| crystal | symmetry | theory | result |
|---|---|---|---|
| InAlN2 | I-42d, #122 | r2SCAN | per-atom electron population of the occupied In(5s) states 0.8; centroid of the occupied In 5s PDOS (E_VBM = 0) -5.30 eV; per-atom electron population of the occupied In(5p) states 1.0; centroid of the occupied In 5p PDOS (E_VBM = 0) -2.61 eV; per-atom electron population of the occupied Al(3p) states 0.9; centroid of the occupied Al 3p PDOS (E_VBM = 0) -3.13 eV |
| Tl3CuCd2F9 | C2/m, #12 | r2SCAN+U | per-atom electron population of the occupied Tl(6s) states 1.9; centroid of the occupied Tl 6s PDOS (E_VBM = 0) -2.34 eV; per-atom electron population of the occupied Tl(6p) states 0.5; centroid of the occupied Tl 6p PDOS (E_VBM = 0) -3.15 eV; per-atom electron population of the occupied Cu(3d) states 9.1; centroid of the occupied Cu 3d PDOS (E_VBM = 0) -3.18 eV |
| NiPd3P2 | Ibam | r2SCAN | per-atom electron population of the occupied Ni(3d) states 8.8; occupied Ni 3d band center relative to the Fermi level -2.98 eV; per-atom electron population of the occupied Pd(4d) states 9.1; occupied Pd 4d band center relative to the Fermi level -3.74 eV; per-atom electron population of the occupied P(3p) states 3.6; occupied P 3p band center relative to the Fermi level -5.46 eV |
| Mo6AlSi | Pm-3, #200 | r2SCAN | per-atom electron population of the occupied Mo(4d) states 5.3; occupied Mo 4d band center relative to the Fermi level -2.90 eV; per-atom electron population of the occupied Al(3p) states 2.2; occupied Al 3p band center relative to the Fermi level -3.37 eV; per-atom electron population of the occupied Si(3p) states 2.8; occupied Si 3p band center relative to the Fermi level -4.25 eV |